Simulation summary

formula  space group  case  theory  remark  result
CsCl-type cobalt monosilicide  -  -  PBEsol+DMFT  -  largest lasting moment of a d shell in the paramagnet 0.257 μB; largest instantaneous moment of a d shell 1.311 μB; mass enhancement of the quasiparticles 1.446
trigonal Hf2TaS2Se4  P3m1  -  r2SCAN+rVV10  -  density of states within about 0.2 eV of the Fermi level 0.291 states/eV per atom
hexagonal MnScGe  P-62m  -  r²SCAN  -  volume 17.5 Å³ per atom
orthorhombic TiYB4  Pmmm  -  HSE06  -  calculated band gap 0.00 eV
tetragonal GaZn2La3  P4/mmm  +1.5% (100) biaxial strain, out-of-plane dimension fixed  PBEsol  without LO-TO splitting  highest zone-center phonon 117 cm⁻¹
trigonal TiSi3C4  P3m1  uniaxially strained by +0.8% along [1-100]  PET-OMat-S (machine-learned potential)  -  volume 11.3 Å³ per atom
HfMoTi2N4  Pmmm  -  PBEsol  -  formation energy -1.49 eV per atom
trigonal AlLuSi2  P-3m1  -  r²SCAN  -  formation energy -0.41 eV per atom
orthorhombic ZnPtRuZr  Pmmm  -  SevenNet-l3i5 (machine-learned potential)  without LO-TO splitting  highest zone-center phonon 211 cm⁻¹
La2ScInN4  P4/mmm  -  PET-MAD-S 1.6 (machine-learned potential)  -  shear modulus (Hill average) 85.64 GPa; Young's modulus (Hill average) 213.7 GPa; elastic constant C11 246.9 GPa; elastic constant C12 89.72 GPa; elastic constant C13 83.18 GPa; elastic constant C33 264.9 GPa
MgTaRu2  Fm-3m  -  SG4  -  calculated band gap 0.00 eV
rhombohedral NbYMg2O6  R3  -  r²SCAN  without LO-TO splitting  highest zone-center phonon 740 cm⁻¹
LaAuSn  P63mc  +1% biaxial strain in the (0001) plane  PET-OMat-S (machine-learned potential)  without LO-TO splitting  highest zone-center phonon 141 cm⁻¹
trigonal PtSSe  P-3m1  -  sX-LDA  doubtful: the gap is so narrow that the bands may be crossed or inverted  calculated smallest direct gap 0.730 eV
cubic Zn4OTe3  P-43m  +3% (001) biaxial strain, out-of-plane dimension fixed  r2SCAN+SOC  -  density of states within about 0.2 eV of the Fermi level 0.149 states/eV per atom; energy relative to the unstrained cell 16.44 meV/atom; mean in-plane stress, positive in tension 3.535 GPa
monoclinic Fe3Co2  C2/m  -1.2% isotropic strain within the (001) plane  optB88-vdW  -  calculated band gap 0.00 eV
rhombohedral In2ZnGeO6  R3  -  r²SCAN  -  calculated band gap 2.13 eV
tetragonal AgCs5O2Te  P4/mmm  -  MACE-MPA-0 (machine-learned potential)  -  elastic constant C44 5.58 GPa; Poisson's ratio (Hill average) 0.316; longitudinal speed of sound in a polycrystal 2.601 km/s; transverse speed of sound in a polycrystal 1.350 km/s; elastic Debye temperature 131.3 K
trigonal WPtBaO6  P312  -  PBEsol  -  volume 15.2 Å³ per atom
tetragonal GaCs2F5  P4/mmm  -  HISS  -  elastic Debye temperature 217.2 K
NaMoCl6  R-3  +3% uniaxial strain along [0001], other dimensions held  SCAN  -  magnetic moment 0.12 μB per atom
tetragonal Be2CaPAs  I4mm  -  rSCAN  doubtful: it includes the strain energy of another functional's geometry  formation energy -0.74 eV per atom
PtS6F2  C2/m  -  rVV10  -  hole mass (harmonic mean over directions) 1.121 m_e
tetragonal In2GeTe  I-42d  -0.8% isotropic strain within the (001) plane  PBEsol  -  lowest optical phonon at the zone centre (negative if imaginary) 36.39 cm⁻¹
tetragonal strontium zinc oxide  P4/mmm  -  MS-PBEl  -  formation energy -1.86 eV per atom
tetragonal AuCu5As2  I4/mmm  -  r²SCAN  doubtful  mean electronic relative permittivity 8.172; long-wavelength refractive index (mean over directions) 2.859
In2GaAlSb4  I-4  -  MGGAC  -  electron effective mass 0.17 electron masses
K2NaBr3  Immm  -  r²SCAN  -  formation energy -2.00 eV per atom
hexagonal Zr2Se  P63/mmc  +1.5% (11-20) biaxial strain, out-of-plane dimension fixed  r²SCAN  -  lowest optical phonon at the zone centre (negative if imaginary) 80.36 cm⁻¹
hexagonal InNi2Zn  P63/mmc  -  SevenNet-0 (machine-learned potential)  -  formation energy -0.19 eV per atom
rhombohedral magnesium germanium nitride  R-3m  uniaxially strained by -0.5% along [11-20]  PBEsol  -  volume 9.4 Å³ per atom
Y2CN2O2  P63/mmc  +1.5% uniaxial strain along [0001]  PBEsol  -  calculated smallest direct gap 3.956 eV